CH3NCH* → CH2NCH* + H* on the Si-terminated CoSi2(111) surface / r2SCAN+rVV10//rev-vdW-DF2 (remark: the same calculation in rev-vdW-DF2 missed its lab check) / activation barrier from the adsorbed reactant 1.48 eV
N_O in low-density a-InGaZnO4 (5.53 g/cm³), n-type limit (EF at the CBM), chemical potentials set by ½N2 and ½O2, original first shell of the O site: Ga at 1.85 Å, Zn at 1.87 and 1.97 Å / DD-PBE0 (remark: a learned potential made the glass; not checked against measurements, and a related check on crystals missed; a single hole may be bound too weakly; one site in one model) / formation energy (charge 0) 4.38 eV